{"formula": "TiHg", "sg": "P4/mmm, tetragonal", "xc": "r²SCAN", "molecular-field ordering temperature [K]": 344, "maximum magnon velocity v_max [km s⁻¹]": 5.8}